Computed values

Calculations on N_O+F near the a-SiO2/a-InGaZnO4 interface (model 2) (3.5 angstroms inside the InGaZnO4 (amorphous) from interface 1) with r²SCAN (remark: one site in one model; includes a wider rearrangement of the stack; an unsure charge correction; not checked against measurements) yield an EB, positive when bound, relative to interstitial F 7.0 Å deep in amorphous InGaZnO4, EF = E_VBM of amorphous InGaZnO4 of 5.68 eV and a binding energy (positive if bound) relative to interstitial F 7.0 Å into the amorphous InGaZnO4, Fermi level at mid-gap of amorphous InGaZnO4 of 2.61 eV.